DFT results

## Pd(AsF6)2 (P-1)
r²SCAN+rVV10 results
conduction-band effective mass: 6.90 m_0

## La2MgRh4Ge3 (P-4m2)
r2SCAN meta-GGA results
5d-projected local density of states at the Fermi level per eV per lanthanum atom: 0.92
4f-projected local density of states at the Fermi level per eV per lanthanum atom: 0.11
4d-projected local density of states at the Fermi level per eV per rhodium atom: 0.53
4s-projected local density of states at the Fermi level per eV per germanium atom: 0.056
4p-projected local density of states at the Fermi level per eV per germanium atom: 0.59

## Cs3Cu8Se6 (C2/m)
r2SCAN meta-GGA results
G-modulus: 17.6 GPa
tensile modulus: 45.7 GPa
Poisson ratio (ν): 0.30
crystallographic density Dx: 5.99 g/cc
bulk modulus −V(∂P/∂V): 38.0 GPa
Ranganathan–Ostoja-Starzewski anisotropy index: 0.67

## ScCoNi2Ga4 (R-3m)
r2SCAN meta-GGA results
3d orbital population per Sc atom (occupied states): 1.9
centre of gravity of the occupied Sc 3d states with respect to the Fermi energy: -1.82 eV
3d orbital population per Co atom (occupied states): 7.9
centre of gravity of the occupied Co 3d states with respect to the Fermi energy: -2.20 eV
3d orbital population per Ni atom (occupied states): 8.9
centre of gravity of the occupied Ni 3d states with respect to the Fermi energy: -2.17 eV

## Ag5Cl7 (P-1)
r²SCAN+rVV10 results
avg. Bader vol. (Ag): 18.0 Å^3
avg. Bader vol. (Cl): 24.1 Å^3

## Ba2MgRe2N6 (R-3m)
r2SCAN meta-GGA results
energy above hull (E_hull): 33 meV atom⁻¹
crystal binding energy relative to isolated atoms: 5.25 eV per atom
crystallographic density Dx: 6.49 g/cc
spin-orbit-corrected formation energy per atom: -0.729 eV per atom

## Pd7Ag5 (Pmm2)
r2SCAN meta-GGA results
avg. Bader vol. (Pd): 15.9 Å^3
avg. Bader vol. (Ag): 15.6 Å^3

## CaMgAu2Sb2 (Pm)
r2SCAN meta-GGA results
⟨q_Bader⟩(Ca): 1.41 e
⟨q_Bader⟩(Mg): 1.64 e
⟨q_Bader⟩(Au): -1.21 e
⟨q_Bader⟩(Sb): -0.32 e

## PrAuIn (P-62m)
r2SCAN meta-GGA results
imaginary part of the interband dielectric function at 0.5 eV: 18
imaginary part of the interband dielectric function at 0.75 eV: 33
imaginary part of the interband dielectric function at 1 eV: 39
imaginary part of the interband dielectric function at 1.25 eV: 39
imaginary part of the interband dielectric function at 1.5 eV: 30
imaginary part of the interband dielectric function at 2 eV: 24

## La2Mg2Co15 (R-3m)
r2SCAN meta-GGA results
atomic volume: 13.7 Å³ per atom

## KLiUS3 (Cmcm)
r2SCAN meta-GGA results
nearest-neighbour Li–S distance: 2.38 Å
nearest-neighbour U–S distance: 2.72 Å
nearest-neighbour K–S distance: 3.24 Å

## Hf2InB (R-3m)
r2SCAN meta-GGA results
5d orbital population per Hf atom (occupied states): 2.9
centre of gravity of the occupied Hf 5d states with respect to the Fermi energy: -1.97 eV
5s orbital population per In atom (occupied states): 1.2
centre of gravity of the occupied In 5s states with respect to the Fermi energy: -5.17 eV
5p orbital population per In atom (occupied states): 2.2
centre of gravity of the occupied In 5p states with respect to the Fermi energy: -2.27 eV